Simulation summary

formula & symmetry & system & theory & result \\
\hline
Pt$_{5}$Zn$_{6}$ & Immm, no. 71 & neutral platinum-on-zinc antisite defect (PtZn) (12-fold site), 33-atom cell & HSE06 & density of states within about 0.4 eV of the Fermi level 0.222 states/eV per atom \\
SrRuO$_{3}$ & I4/mcm, no. 140 & aluminum at the ruthenium position (AlRu), 12.5% Al & r2SCAN+rVV10 & density of states within about 0.4 eV of the Fermi level 0.216 states/eV per atom; spin polarisation near the Fermi level -73.37 %; net spin moment of the cell 14.99 μB; largest spin moment on one atom 1.588 μB \\
Mg$_{3}$RhAg$_{2}$ & P4/mmm, no. 123 & gold at the magnesium position (AuMg) (13-fold site), 1 in 12 & vdW-DF3-opt1 & density of states within about 0.4 eV of the Fermi level 0.328 states/eV per atom \\
Hf$_{2}$TiNi$_{4}$Si$_{4}$ & Immm, no. 71 & neutral silicon vacancy (VSi) (next to 2 Hf, 6 Ni and 1 Ti), 33-atom cell & HSE06 & density of states within about 0.4 eV of the Fermi level 0.310 states/eV per atom \\
WPt$_{2}$Ge$_{3}$ & Pmc2$_{1}$, no. 26 & - & r²SCAN & density of states within about 0.4 eV of the Fermi level 0.217 states/eV per atom \\
CaLaSe$_{2}$ & I4$_{1}$/amd, no. 141 & - & PBEsol & density of states within about 0.4 eV of the Fermi level 0.390 states/eV per atom \\
YRh$_{2}$Sn & I4/mmm, no. 139 & - & r²SCAN & density of states within about 0.4 eV of the Fermi level 0.431 states/eV per atom \\
ordered Zr$_{0.5}$Ti$_{0.5}$Sb & P2$_{1}$, no. 4 & neutral zirconium-on-antimony antisite defect (ZrSb) (next to 6 Sb, 3 Ti and 4 Zr), 32-atom cell & PBEsol & density of states within about 0.4 eV of the Fermi level 0.669 states/eV per atom \\